DFT results

r2SCAN gives La₂Ni₄ZnSi₃ (space group P4̄m2) a rigidity modulus of 45 GPa and a modulus of elasticity of 121 GPa.
r2SCAN+U predicts that Ba₂MnTeO₆ (space group Fm3̄m) has a B0 of 128 GPa.
r2SCAN+rVV10 gives InSb₃Se₆ (space group P2₁/m) an average electron effective mass of 0.42 m₀.
r2SCAN predicts that LiGe₃SbTe₅ (space group R3m) has a heat of formation of -0.21 eV atom⁻¹.